Calculations on Sr2Sc2Si2PN5 (P1) with vdW-DF2 yield a calculated smallest direct gap of 2.434 eV.
With DD-RSH-CAM, we obtain for K2Li2ZrTe4 (C222) a calculated smallest direct gap of 2.842 eV.
Calculations on AgCuZnGeTe4 (I-4) with HSE12s (remark: doubtful) yield a calculated smallest direct gap of 0.532 eV.
With B3PW91, we obtain for Ca2PtH4 (I4/mmm) a calculated smallest direct gap of 1.584 eV.
Calculations on RbMg4Sb3 (R-3m) with vdW-DF-C09 yield a calculated smallest direct gap of 0.684 eV.
Calculations on Sr2GeSiN4 (I-4) with B3PW91 yield a calculated smallest direct gap of 5.178 eV.
With HSE06, we obtain for KCd2InSe4 (I-42m) (biaxially strained by +3% in the (001) plane, cell otherwise fixed) (remark: doubtful: it relaxed to a cell whose proportions differ from the given one's by over 8%) a calculated smallest direct gap of 1.428 eV, an energy relative to the unstrained cell of 15.50 meV/atom and a mean in-plane stress, positive in tension of 2.433 GPa.
With HSE06+D3(BJ), we obtain for Nb2O2IBr3 (P1) a calculated smallest direct gap of 1.964 eV.
Calculations on LuMoN3 (Ama2) with HSE06 yield a calculated smallest direct gap of 2.488 eV.
With CAM-B3LYP, we obtain for Mg2Zn3STe4 (R3m) ((11-20) plane strained biaxially by +1.5%) a calculated smallest direct gap of 4.405 eV.
Calculations on KSc2F7 (Cmmm) with HSE06 yield a calculated smallest direct gap of 8.387 eV.
Calculations on Rb2PbCl6 (Fm-3m) with r²SCAN yield a calculated smallest direct gap of 1.579 eV.
With DSH+SOC, we obtain for CaCd2ZnSe4 (R3m) a calculated smallest direct gap of 2.208 eV.
With HSE06, we obtain for cubic BAs a calculated smallest direct gap of 4.145 eV. In the lab, it shows a smallest direct gap of 4.12 eV (298 K, ellipsometry).
With rSCAN, we obtain for In3AlS6 (Cm) a calculated smallest direct gap of 1.265 eV.
Calculations on Cu2ZnSiS4 (Pc) with DD-RSH-CAM yield a calculated smallest direct gap of 3.692 eV. Measurements on Cu2ZnSiS4 (wurtz-stannite, Pmn21) find a smallest direct gap of 3.39 eV (single crystal, E perpendicular to c, extrapolated to 0 K, piezoreflectance).